BiPd<sub>3</sub>SbSe<sub>2</sub> in C2/m by RPBE -> heat of formation -0.35 eV/atom